Calculated properties

formula	symmetry	case	theory	remark	energy of substitution [eV]
Y5Sb3	P6_3/mcm, no. 193	As substituting for Sb (AsSb), 1 in 12	AM05	doubtful: it includes the strain energy of another functional's geometry	-0.24
CsCl-type ruthenium aluminide	-	Hf substituting for Al (HfAl), 1 in 16	DFT-LDA	doubtful: it includes the strain energy of another functional's geometry	-0.39
AgInTe2 (silver indium telluride)	Pna2_1, no. 33	Zn substituting for In (ZnIn), 1 in 8	DFT (PBEsol)	-	0.30
Al5P2As2Sb	Cm	Te substituting for P (site 1 of 2), 1 in 10	DFT (r2SCAN)	-	1.52